Calculated properties

| Compound | System | Functional | Remark | Result |
|---|---|---|---|---|
| amorphous In-Ga-Zn oxide (In:Ga:Zn = 4:1:1) | O atom (neighbours Ga at 1.91 Å (which has 3 O), In at 2.20 Å (6 O), In at 2.22 Å (5 O), In at 2.31 Å (6 O); 2.61 Å from the defect) at an O vacancy holding one H (charge -1; as H on metal; the missing O was bonded to 2 In and 1 Ga; nearest metals In at 1.7 Å, In at 1.8 Å, In at 2.1 Å, In at 3.0 Å and In at 3.6 Å) | r²SCAN | such values missed their lab check; a learned potential made the glass; it may ionize in a larger cell; metals trap two of the electrons, and in HSE06 such forms are almost never as stable as charge +1 | ¹⁷O quadrupole coupling C_Q (eQV_zz/h) -0.97 MHz; electric field gradient asymmetry parameter 0.64 |
| amorphous mixed oxide of indium, gallium and zinc in the atomic proportions 3:1:2 | O atom (bonded to 3 In and 1 Zn at 2.14 to 2.21 Å), quenched, defect-free, sample ID 1 | LAK on r2SCAN geometries | such values missed their lab check; a learned potential made the glass | ¹⁷O quadrupole coupling C_Q (eQV_zz/h) 3.31 MHz |
| amorphous In-Ga-Zn oxide (In:Ga:Zn = 2:2:1) | O atom (bonded to 2 In, 1 Ga and 1 Zn at 1.88 to 2.35 Å), defect-free, quenched sample 2 | HSE06 on r2SCAN geometries | such values missed their lab check; a learned potential made the glass | ¹⁷O quadrupole coupling C_Q (eQV_zz/h) 3.00 MHz |
| amorphous mixed oxide of indium, gallium and zinc in the atomic proportions 1:1:2 | O atom (bonded to 1 In, 1 Ga and 2 Zn at 2.02 to 2.11 Å), quenched, defect-free, sample ID 4 | LAK on r2SCAN geometries | such values missed their lab check; a learned potential made the glass; the sign means little, as η is near 1 | ¹⁷O quadrupole coupling C_Q (eQV_zz/h) 3.40 MHz |
| amorphous indium zinc oxide with an atomic In:Zn ratio of 1:1 | O atom (bonded to 1 In and 3 Zn at 1.98 to 2.10 Å), quenched, defect-free, sample ID 3 | LAK on r2SCAN geometries | such values missed their lab check; a learned potential made the glass; the sign means little, as η is near 1 | ¹⁷O quadrupole coupling C_Q (eQV_zz/h) -2.07 MHz |
| non-crystalline InGaZnO4 formed by cooling at 270 kelvin per picosecond | O atom (bonded to 1 In and 2 Ga; 3.91 Å from the defect) at an O vacancy holding two H (charge 0; as two H on metals; the missing O was bonded to 2 In, 1 Ga and 1 Zn; nearest metals Ga at 1.8 Å, In at 2.2 Å, In at 2.3 Å, Zn at 2.3 Å and In at 3.6 Å) | HSE06 on r2SCAN geometries | such values missed their lab check; a learned potential made the glass | ¹⁷O quadrupole coupling C_Q (eQV_zz/h) 6.53 MHz |
| amorphous indium zinc oxide with an atomic In:Zn ratio of 1:2 | O atom (bonded to 2 In and 2 Zn; 2.86 Å from the defect) at an O vacancy (charge +2; the missing O was bonded to 3 In and 1 Zn; nearest metals In at 2.3 Å, Zn at 2.5 Å, In at 2.7 Å, In at 3.2 Å and In at 3.3 Å) | LAK on r2SCAN geometries | such values missed their lab check; a learned potential made the glass | ¹⁷O quadrupole coupling C_Q (eQV_zz/h) 3.02 MHz |
| amorphous In2O3 | O atom (bonded to 4 In at 2.14 to 2.28 Å) (the higher in coupling of 2 such), defect-free, quenched sample 3 | LAK on r2SCAN geometries | such values missed their lab check; a learned potential made the glass; the sign means little, as η is near 1 | ¹⁷O quadrupole coupling C_Q (eQV_zz/h) 1.78 MHz |